Computed values

Q: What does r2SCAN+rVV10 give for NbReO4Br4 (No. 5)?
A: The density is 4.89 g/cm^3, the energy relative to the most stable decomposition products is 37 meV atom⁻¹ and the cohesive energy is 4.68 eV/atom.

Task: estimate the r2SCAN+U result for Fe3O2F5 (Cmmm).
Answer: E_form -2.24 eV/atom

Task: estimate the r2SCAN meta-GGA result for Na5Ag2F8 (No. 65).
Answer: density 3.95 g/cm^3, cohesive energy 3.59 eV/atom and total DOS at the Fermi energy 0.05 per eV per atom

Q: What does r2SCAN meta-GGA give for Y2O2S (P63/mmc)?
A: The E_form is -3.50 eV/atom.

Task: estimate the DFT (PBE) result for Ta4Os2B3 (No. 63).
Answer: mean atomic volume 12.8 Å³ per atom

Task: estimate the HSE06 hybrid DFT result for CsRbPa2Se6 (No. 38).
Answer: theoretical minimum direct band gap 2.03 eV

Q: What does DFT (PBE) give for PdGa (No. 198)?
A: The shear modulus is 50.9 GPa and the Young's modulus (Y) is 135 GPa.

Task: estimate the HSE06 hybrid DFT result for Th(SO4)(TeO3) (No. 14).
Answer: theoretical band gap 5.84 eV

Q: What does HSE06 hybrid DFT give for Ca2MgSi2O7 (P-1)?
A: The magnetic moment per atom is 0.00 μB per atom.

Q: What does r2SCAN meta-GGA give for Fe3Pd (No. 166)?
A: The maximum local moment m_max is 3.01 μ_B, the saturation magnetisation μ_0M_s is 2.04 T, the unsigned degree of spin polarisation at EF is 47 % and the magnetic energy difference ΔE = E_other − EFM (lowest-energy other order) is 168 meV per magnetic atom.

Task: estimate the r2SCAN+U result for Ba2NiF6 (No. 139).
Answer: density 5.54 g/cm^3 and energy relative to the most stable decomposition products 0 meV atom⁻¹

Q: What does r2SCAN+rVV10 give for NaZrSe2 (No. 166)?
A: The density is 5.09 g/cm^3, the energy relative to the most stable decomposition products is 15 meV atom⁻¹, the cohesive energy is 4.67 eV/atom and the total DOS at the Fermi energy is 0.41 per eV per atom.